DFT results

| Compound | Space group | Method | Formation energy [eV per atom] |
|---|---|---|---|
| TaNbW₂B₄ | Pmm2, orthorhombic | r²SCAN | -0.64 |
| Rb₃Nd₂HoTe₆ | C2/m, monoclinic | r2SCAN+rVV10 | -1.66 |
| Li₂AuPS₄ | I4̄, tetragonal | r²SCAN | -0.72 |
| Ba8As5Cl | I-4 | r2SCAN+rVV10 | -1.58 |
| V₃Rh₅ | Amm2, orthorhombic | r²SCAN | -0.41 |
| TaFePt₆ | P4/mmm, tetragonal | r²SCAN | -0.55 |
| PtAuZn6 | C2/m | r²SCAN | -0.23 |
| LaSc(PO₄)₂ | P3̄m1, trigonal | r²SCAN | -3.17 |
| Ba₆Au₅Sb | Immm, orthorhombic | r²SCAN | -0.85 |
| Sm₆IO₁₂ | R3̄, rhombohedral | r²SCAN | -3.07 |
| C9H13Cl3N2O | P-1 | r2SCAN+rVV10 | -0.24 |
| CsInCl₄ | I4₁/a, tetragonal | r2SCAN+rVV10 | -1.77 |
| CePuBr₄ | P2/m, monoclinic | r2SCAN+rVV10 | -1.84 |
| Sm₇VO₄Se₈ | Pbam, orthorhombic | r²SCAN | -2.64 |
| PbAcCu₂F₈ | I4̄, tetragonal | r2SCAN+U | -2.76 |
| SrCa₆Rh | C2/c, monoclinic | r²SCAN | -0.15 |